Within r²SCAN + spin-orbit coupling, free carriers (electrons) in monoclinic BiYO₄ (#13) is found to have a S at carrier concentration 1e+18 cm⁻³ and T = 300 K of -381 μV/K, a S at carrier concentration 1e+19 cm⁻³ and T = 300 K of -193 μV/K and a S at carrier concentration 1e+20 cm⁻³ and T = 300 K of -61 μV/K.